Calculated properties

Ru(tmm)(CO)₂* dissociation to Ru(CO)₂* + tmm* on the (0001) facet of ruthenium, tmm: trimethylenemethane
functional: rev-vdW-DF2
remark: the saddle has no imaginary mode on a rigid slab
transition-state Ru–C bond length for the bond being broken: 3.35 angstrom
Q_ads^TS (Bader, net): -1.12 e
ZPE difference between transition state and initial state: -0.07 eV